Computed values

Pb_Sb in Ti₄C₂SbP (P6̄m2) (on 1 of 4 sublattice sites) was studied in DFT (PBEsol), where its ΔE_sub equals 0.42 eV.
Within DFT-LDA, Cd substituting for Al (site 3 of 4) in GaAl2N2As (P3m1) (1 in 16) (remark: doubtful: it includes the strain energy of another functional's geometry) is found to have a ΔE_sub of 2.18 eV.
Within MS0, Al substituting for Ga (site 3 of 3) in InGa5Sb6 (P-4m2) (1 in 10) (remark: doubtful: it includes the strain energy of another functional's geometry) is found to have a ΔE_sub of -0.22 eV.
Within DFT (PBEsol), Ag_Rh (site 1 of 2) in NbRh (Pmma) (on 1 of 12 sublattice sites) is found to have a ΔE_sub of 1.55 eV.
Sn_Mg in MgTiGa₂ (P4/mmm) (on 1 of 8 sublattice sites) was studied in SevenNet-0 (machine-learned potential) (remark: doubtful: it relaxed to a cell whose proportions differ from the given one's by over 8%), where its ΔE_sub equals 0.06 eV.
As_Si (site 3 of 3) in La₂MnIr₃Si₄ (C222) (on 1 of 12 sublattice sites) was studied in DFT (PBEsol), where its ΔE_sub equals 0.04 eV.
Zn_Cu (site 2 of 2) in CaMg₆Cu₆ (C2/m) (on 1 of 12 sublattice sites) was studied in optB88-vdW (remark: doubtful: it includes the strain energy of another functional's geometry), where its ΔE_sub equals -0.14 eV.
Within DFT-LDA, Se substituting for P in Sc2PAs (R-3m) (1 in 13) (remark: doubtful: it includes the strain energy of another functional's geometry) is found to have a ΔE_sub of -0.95 eV.
Within r2SCAN-L, Se_Te (site 3 of 3) in 1T'-TaTe₂ (C2/m) (on 1 of 18 sublattice sites) (remark: doubtful: it includes the strain energy of another functional's geometry) is found to have a ΔE_sub of -0.73 eV.
Within PET-OMat-S (machine-learned potential), Be_Ge (site 2 of 2) in ST12 Ge (on 1 of 24 sublattice sites) is found to have a ΔE_sub of 1.13 eV.
Pb_In (next to 8 In and 4 Y) in YScIn₆ (P4/mmm) (on 1 of 24 sublattice sites) was studied in r2SCAN meta-GGA, where its ΔE_sub equals 0.26 eV.
Sr substituting for W in WAl12 (Im-3) (1 in 4) was studied in MACE-MPA-0 (machine-learned potential), where its ΔE_sub equals 3.87 eV.